Calculated properties

With rev-vdW-DF2, we obtain for bromine at the selenium position (BrSe) in HfSe2 (hafnium diselenide) (P-3m1) (under -3% of biaxial strain in the (0001) plane, 1 in 18) (remark: doubtful: it includes the strain energy of another functional's geometry) a substitutional energy of -0.39 eV.
With DFT (PBEsol), we obtain for the (001) surface of FeB-type TiSi (Pnma) (7.4 Å film) an average nearest-neighbor distance ⟨dNN⟩ of 2.445 Å, a slab thickness d between the centres of the outermost atoms of 6.585 Å and a minimum interatomic distance of 2.359 Å.
Calculations on the (11-20) face of Ba2N (dibarium nitride) (R-3m) (7.9 Å film) with DFT (LDA) yield a γ_surf of 0.57 J/m2.
With PET-OMAD-S (machine-learned potential), we obtain for a neutral Ga vacancy in GaAl3As4 (P1) (32-atom cell, from the pure elements) an energy of formation of 3.50 eV.
Calculations on N6 Nb2 Ta1 V3 (P31m) with DFT (LDA) yield a volume of 11.4 Å³ per atom.
Measurements on CuI (F-43m) find an ionisation energy of 5.2 eV. With PBE+D3(BJ), we obtain for the (110) face of marshite (copper(I) iodide) (8.4 Å film) a valence band maximum below the vacuum level of 4.69 eV.
With r²SCAN+D3(BJ), we obtain for Zr substituting for Sn in TiSn2S6 (P-3m1) (1 in 8) a lattice parameter a of 3.586 Å, a unit-cell edge length c of 17.60 Å, a doped-site bond distance d_avg, averaged over the 6 nearest neighbours of 2.564 Å and an atomic volume change ΔΩ/Ω0 of 0.070 %.
Calculations on a sheet of 1T-CrTe2 (P-3m1) (1 layer) with r²SCAN+rVV10 yield a DOS near EF (about ±0.2 eV) of 0.425 states/eV per atom, a spin polarization ratio near the Fermi energy of 49.26 % and a maximum local spin moment of 2.982 μB.
With DFT (LDA), we obtain for a (11-20)-oriented Cl1 H2 Sc1 surface (P6/mmm) (3.6 Å film) a γ_surf of 0.65 J/m2.
Calculations on a (110)-oriented Ag1 Cu2 Ti1 W1 surface (I4mm) (7.7 Å film) with DFT (r2SCAN) yield a work function of 4.13 eV.
As measured, TiSi2 (Fddd) has a work function of 3.95 eV. With DFT (LDA), we obtain for a (010)-oriented C54 titanium disilicide surface (6.1 Å film) a work function of 4.91 eV.
Calculations on a two-dimensional structure of Bi1 Mn1 Sb1 Te4 (R3m) (2 layers) with PET-OMat-S+D3(BJ) (machine-learned potential) yield an energy of cleavage of 0.41 J/m2.